Calculated properties

amorphous Ga2O3, O atom (bonded to 3 Ga; 3.83 Å from the defect) at an O vacancy holding one H (charge +1; as H on metal; the missing O was bonded to 3 Ga; nearest metals Ga at 1.7 Å, Ga at 2.0 Å, Ga at 2.0 Å, Ga at 2.9 Å and Ga at 3.1 Å) by r²SCAN (remark: such values missed their lab check; a learned potential made the glass) → nuclear quadrupole coupling constant C_Q of ¹⁷O 4.71 MHz, quadrupolar asymmetry 0.43